DFT results

| Formula | Space group | Method | Electron density-of-states effective mass [m_e] | Nc at 300 K [cm⁻³] | Energy difference between the first and second conduction bands [eV] | Hole eff. mass [m_e] | Valence band DOS mass [m_e] | Effective density of states in the valence band at 300 K [cm⁻³] |
|---|---|---|---|---|---|---|---|---|
| KSb | P2₁/c, No. 14 | r²SCAN+rVV10 | 0.77 | 1.7e+19 | 0.36 | 2.1 | 3.4 | 1.5e+20 |